Computed values

Q: What does r²SCAN give for FePdPt2 (space group P4/mmm)?
A: The reflectance at a wavelength of 450 nm is 66 %, the reflectance at a wavelength of 550 nm is 68 %, the reflectance at a wavelength of 633 nm is 71 % and the reflectance at a wavelength of 650 nm is 72 %.

Task: estimate the r²SCAN result for Hf12TiN7 (space group R-3).
Answer: Vzz(Ti) 0.35 ×10²¹ V/m², electric field gradient asymmetry η at the titanium nucleus 0.00, size of the Ti NMR quadrupolar coupling CQ 2.09 MHz and highest-frequency Ti NQR line 0.447 MHz

Q: What does r²SCAN give for tetragonal NaPrCu2F8 (space group I422) (remark: 4f levels left out)?
A: The E above hull is 9 meV/atom, the D_calc is 4.69 g cm⁻³ and the total moment (4f moments not included) is 0.00 μB per formula unit.

Task: estimate the r²SCAN result for tetragonal La2CoCuC (space group P4/mmm).
Answer: occupation n_5d per La atom 2.2, occupied La 5d band centre relative to EF -2.14 eV, occupation n_4f per La atom 0.2, occupied La 4f band centre relative to EF -1.83 eV, occupation n_3d per Co atom 7.7 and occupied Co 3d band centre relative to EF -2.20 eV

Task: estimate the r²SCAN result for Lu2Pt (space group Pnma).
Answer: average QTAIM charge of Lu 1.44 e and average QTAIM charge of Pt -2.88 e

Task: estimate the HSE result for triclinic TlAg2TcCl8 (space group P-1).
Answer: calculated Eg 0.69 eV

Q: What does r2SCAN + SOC give for tetragonal Ca2ZrF8 (space group I-42m)?
A: The spin-orbit-induced spin splitting in the valence band is 0.00 meV and the conduction band spin-splitting energy is 0.00 meV.

Task: estimate the r2SCAN+U result for rhombohedral VSb3(PO4)6 (space group R3).
Answer: second-order elastic constant C11 135 GPa, second-order elastic constant C12 21.4 GPa, second-order elastic constant C13 53.3 GPa, second-order elastic constant C33 117 GPa, second-order elastic constant C44 56.5 GPa and second-order elastic constant C14 -9.2 GPa

Task: estimate the r2SCAN+rVV10 shifted to the HSE06 gap result for rhombohedral (NH4)4Rh(NO3)Cl6 (space group R32).
Answer: threshold energy for direct absorption of 1 per micrometer 3.68 eV, calculated absorption onset relative to the band gap 0.22 eV, threshold energy for direct absorption of 10 per micrometer 4.80 eV, direct contribution to the absorption coefficient at 589 nm 0.00 per μm and ideal solar conversion efficiency of a 0.5 micron thick PV cell without phonon-assisted absorption 0.8 %

Q: What does r2SCAN+rVV10 give for rhombohedral LaYTeS (space group R3m)?
A: The La 5d contribution to N(EF) in states per eV per La atom is 0.28, the La 4f contribution to N(EF) in states per eV per La atom is 0.048, the Y 4d contribution to N(EF) in states per eV per Y atom is 0.15, the Te 5s contribution to N(EF) in states per eV per Te atom is 0.002, the Te 5p contribution to N(EF) in states per eV per Te atom is 0.020 and the S 3p contribution to N(EF) in states per eV per S atom is 0.016.

Task: estimate the r²SCAN result for hexagonal Y8AgIn3 (space group P63mc).
Answer: occupation n_5p per In atom 2.6 and occupied In 5p band centre relative to EF -1.81 eV

Task: estimate the r2SCAN+rVV10 result for monoclinic C3H5N13O2 (space group C2/c).
Answer: occupation n_2p per N atom 3.0 and band center ε_2p − E_VBM of occupied N states -4.74 eV